Computed values

1. AlMe2Cl adsorbed on amorphous Al2O3 with 7.2 F per nm², molecular adsorption, coverage 0.90 nm⁻²: r2SCAN+rVV10 (remark: one small patch, and a learned potential made the glass; the surface is metastable, as it has a lower form; a bond of the surface opens) shortest bond from adsorbate Cl to surface Al 2.30 Å, shortest bond from adsorbate Al to surface F 1.84 Å, largest change in Al-Cl bond length on adsorption 0.229 Å